Simulation summary

Within r2SCAN+rVV10, a surface Si atom (bonded to 3 N, and to N of the adsorbate; 0.2 Å below the adsorbate-free surface's top heavy atom; one of 2 alike) beside reacted SiMe2(NMe2)2 (split into C6H17N2Si (on N and Si) and H (on N)) on beta-Si$_3$N$_4$ (0001) (clean surface) (adsorbate coverage of 0.67 per nm²) (remark: the surface is metastable, as it has a lower form; other products may be lower) is found to have a smallest bonded Si–N distance of 1.71 Å, a d$_{max}$(Si–N) of 1.79 Å and a bond length between surface Si and adsorbate N of 1.80 Å.